Calculated properties

| Compound | Space group | System | Method | Remark | Result |
|---|---|---|---|---|---|
| intermetallic LaIr2Al3 | Cmcm | - | PET-OMat-S (machine-learned potential) | - | lowest optical phonon at the zone centre (negative if imaginary) 63.47 cm⁻¹ |
| VH4O2ICl | Cm | - | PBEsol+DMFT | not the ground state | largest lasting moment of a d shell in the paramagnet 2.973 μB; largest instantaneous moment of a d shell 3.051 μB |
| La3Cu3Sb4 | I-43d | Ge substituting for Sb, 6.25% Ge | hybrid DFT (HSE06) | - | calculated gap between filled and empty levels 0.000 eV |
| intermetallic Ba6NiCu | P-31c | - | DFT-PBEsol | - | bulk modulus 13 GPa |
| yttrium copper phosphide (YCu4P2) | P42/mnm | - | r²SCAN+SOC | doubtful: it includes the strain energy of another functional's geometry | formation energy -0.61 eV per atom |
| CaScCuSe3 | P21/m | neutral Li interstitial, 24-atom cell, from the pure elements | MS-B86bl | doubtful: it includes the strain energy of another functional's geometry | formation energy -0.25 eV |
| intermetallic BaPt4Al4 | - | (101) surface slab, thickness: approx. 8 Å, indexing: ordered cell | DFT (LDA) | doubtful | density of states within about 0.2 eV of the Fermi level 0.408 states/eV per atom |
| Cu2CdSiS4 | Pmn21 | Hf_Cu, 1/8 substitution | DFT (r2SCAN) | - | lattice constant a 7.617 Å; lattice constant b 6.511 Å; lattice constant c 6.357 Å; mean distance from the doped site to its 4 nearest neighbours 2.504 Å; change in volume per atom 3.083 % |
| magnesium iron oxide (Mg2FeO4) | I41/amd | Vac_Fe^{×}, 28-atom supercell | DFT (LDA) | - | density of states within about 0.4 eV of the Fermi level 0.368 states/eV per atom; spin polarisation near the Fermi level 50.47 %; net spin moment of the cell 7.985 μB; largest spin moment on one atom 3.229 μB |
| intermetallic Mn10FeOs | P1 | - | DFT (r2SCAN) | doubtful: a missing or small moment may come from starting with too little spin, or none | formation energy 0.46 eV per atom |
| calcium manganese tin selenide (Ca2MnSnSe4) | P2/m | Sn_Se^{×} (next to 3 Ca, 1 Mn and 2 Sn), vs. pure elements, 32 atoms/cell | DFT-PBEsol | - | formation energy 3.22 eV |
| lithium calcium germanide (Li2CaGe) | Fm-3m | (110)-oriented surface, film thickness 6.9 Å | DFT-PBEsol | - | surface energy 0.85 J/m² |
| Si2CN4 | Aea2 | Ni_Si, 25% Ni doping | r²SCAN+rVV10 | - | net spin moment of the cell 4 μB; largest spin moment on one atom 1.847 μB |
| titanium manganese telluride (Ti2MnTe6) | - | Cl_Te (next to 2 Mn and 1 Ti) in a sheet, 1/18 substitution | DFT (r2SCAN) | - | work function 5.09 eV |
| ordered TaW0.5Mo2.5N4 | P3m1 | - | rev-vdW-DF2 | - | density of states within about 0.4 eV of the Fermi level 0.364 states/eV per atom |
| intermetallic Ta2RuFe3 | P63/mmc | (10-10)-oriented surface, film thickness 8.2 Å | DFT (r2SCAN) | - | density of states within about 0.2 eV of the Fermi level 0.897 states/eV per atom; spin polarisation near the Fermi level -2.72 %; largest spin moment on one atom 3.139 μB |
| intermetallic Cu11Ga3 | Pm | - | optB88-vdW | - | density of states within about 0.4 eV of the Fermi level 0.289 states/eV per atom |
| cementite-type Cr3C | - | (010)-oriented surface, film thickness 6.6 Å | DFT-PBEsol | - | surface energy 3.75 J/m² |
| titanium niobium gallium boride (Ti2Nb6GaB7) | Fmm2 | middle dopant pair | r²SCAN+rVV10 | - | density of states within about 0.4 eV of the Fermi level 0.289 states/eV per atom; interaction energy of the pair (negative for attraction) -0.260 eV |
| rubidium silver fluoride (RbAgF2) | R-3m | (10-10)-oriented surface, film thickness 11.8 Å | hybrid DFT (HSE06) | - | ionization energy 4.94 eV |
| K2SeSO8 | P1 | - | vdW-DF-cx | - | calculated band gap 2.76 eV |
| intermetallic Au5CuBi4 | I4 | - | DFT (LDA) | - | calculated band gap 0.00 eV |
| Y6SiSe3S2 | C2/m | - | DFT (r2SCAN) | - | volume 23.3 Å³ per atom |
| Sc3VRu4 | P4/mmm | - | DFT (r2SCAN) | - | density of states within about 0.4 eV of the Fermi level 0.539 states/eV per atom |